r2SCAN+rVV10 run on hexagonal SnNi2Te2 (P6_3/mmc) finished: calculated band gap = 0.00 eV
r²SCAN run on HoFeSi3 (Cmmm) (remark: 4f moments left out) finished: largest atomic moment = 1.26 μB, magnetisation = 0.00 T, size of the spin polarisation at Fermi level = 0.00 %, lead of parallel spins over the best other order = -5 meV per magnetic atom
r2SCAN+rVV10 run on orthorhombic Te2SO7 (Pmn2_1) finished: formation energy = -1.27 eV per atom
r²SCAN run on orthorhombic Ca7Ge3O2 (Cmmm) finished: magnetic moment = 0.00 μB per atom
r2SCAN+rVV10 run on orthorhombic Sn2ZrS4 (Pbam) finished: energy above competing phases = 37 meV/atom
r2SCAN+rVV10 run on orthorhombic SnCu2Te2S (Imm2) finished: volume = 25.2 Å³ per atom
optB86b-vdW run on tetragonal Ti3Te2 (I4/mmm) finished: volume = 21.6 Å³ per atom
HSE06 run on orthorhombic Zr2SrO5 (Pnma) finished: least vertical distance from the electrons' band to the next, near its edge, in HSE06, up to 5 eV = 0.00 eV